Computed values

Compound; System; Method; Remark; net Mo growth per cycle at 200 °C [atoms/nm²]
thermal atomic layer deposition of Mo on Mo(111) using Mo((CH₃)₃CN)2(N(CH₃)₂)2 followed by H₂; doses: 10 Pa for 2 s then 100 Pa for 10 s, with 5 s purges; a mean-field microkinetic model on rev-vdW-DF2 (worse than guessing on published processes); "this model missed its lab check; the model has no sink for the precursor's carbon, so any that stays limits growth; no growth of Mo, with solid MoC favoured; that may be false, as this functional puts deposition too far uphill; not yet steady"; 0.011